When Co3NiSe7S (Cm) is calculated with PET-OMat-S (machine-learned potential) (remark: doubtful: it includes the strain energy of another functional's geometry), the mixing energy relative to Co3NiSe8 and Co3NiS8 in the C2/m structure is 0.081 meV atom⁻¹.